Computed values

Calculations on rhombohedral InGaO₃ [R32] with PBE yield a CBM effective mass of 0.18 m₀.